Simulation summary

Formula; Symmetry; System; Theory; Remark; Result
amorphous oxide of In and Zn in the atomic ratio 2:1; -; In atom (bonded to 6 O at 2.09 to 2.42 Å), pristine structure from quench run 7; LAK on r2SCAN geometries; "such values missed their lab check, which had only other elements; a learned potential made the glass"; ¹¹⁵In NMR quadrupolar coupling parameter C_Q 217 MHz
4-layer WS₂ with AbA BcB AbA BcB stacking; -; sites labeled bottom to top, uppercase for anions and lowercase for cations; rev-vdW-DF2; "not checked against measurements; this method probably binds layers somewhat too strongly"; areal binding energy per interlayer interface 22.50 meV Å⁻²
H–Si(111) (one Si–H bond per top-layer atom); -; "surface Si atom (bonded to H and 2 Si, and to S of the adsorbate; 0.3 Å above the adsorbate-free surface's top heavy atom) beside adsorbed atomic S, surface coverage 0.87 nm⁻²"; r2SCAN on r2SCAN+rVV10 geometries; "at best metastable, as a reacted form is lower; a bond of the surface opens"; "Si Bader charge (ground state) 1.23 e; Bader charge on core-ionised Si, counting the hole's positive charge -0.02 e"
alpha-quartz silica; P3₂21, no. 154; defect pair of a sulfur-for-oxygen substitution and the hydrogen interstitial, spin-1/2 center with charge 0 and roughly C1 symmetry; DD-PBE0 on HSE06 geometries; this charge is never the stable one; "total spin population on the H atoms 0.74 electrons; total spin population on the O atoms 0.10 electrons; total spin population on the S atoms 0.15 electrons; total spin population on the Si atoms 0.01 electrons"
the gas-phase protolysis Si(CH3)2(NH2)2 + NH3 → Si(CH3)(NH2)3 + CH4; -; -; CCSD(T)//ωB97X-D3(BJ); the same calculation in ωB97M-V missed its lab check on activation energies; enthalpy of activation at 298 K (singlet pathway, from separated reactants) 178.3 kJ mol⁻¹
the gas-phase ligand exchange IrCl3 + SiH2I2 → IrCl2I + SiH2ClI; -; -; PBE0-D3(BJ)//ωB97X-D3(BJ); "not checked against measurements; strong spin-orbit coupling is left out"; activation enthalpy at 298 K relative to the separated reactants on the triplet surface -57.3 kJ mol⁻¹
As dangling bond (backed by one As, one Ga and one In) with added SH near the interface of Al₂O₃ on As-terminated In₀.₅Ga₀.₅As(001); -; interface 1 (Al₂O₃ on the upper As-terminated In₀.₅Ga₀.₅As(001) face), 0.9 Å into the In₀.₅Ga₀.₅As; TASK; "one site in one model; a metastable level in HSE06; a lower structure may be missing; the passivant also bonds to other atoms; the passivant doesn't stay bonded at the defect; the defect moves or rebonds away from this site; the same calculation in HSE06 missed its lab check"; 0/-1 trap level above the In₀.₅Ga₀.₅As valence band edge 0.62 eV
gas-phase dissociative ionization e⁻ + Se(OiPr)2 → Se(OiPr)⁺ + OiPr + 2 e⁻; -; -; CCSD(T)//ωB97X-D3(BJ); not checked against measurements; thermochemical threshold at 0 K 11.03 eV